We ran DD-PBE0 on HSE06 geometries on Ag on Si's site in diamond cubic Si (Fd-3m) (charge 0, spin 1/2, about Cs symmetry, nucleus: Si with 3 Si at 2.32 to 2.34 Å and 1 Ag at 2.45 Å, 4.0 Å from the atom with the most spin) (remark: not the lowest state that a search found; not HSE06's ground state; may be spin-contaminated; sensitive to the k-mesh; rough, as it's sensitive to the k-mesh; the isotropic part lacks core polarization) and found that its Fermi-contact hyperfine coupling a for silicon-29 is -83.8 MHz and its anisotropic part b of the silicon-29 hyperfine interaction (where A∥ = a + 2b) is -24.5 MHz.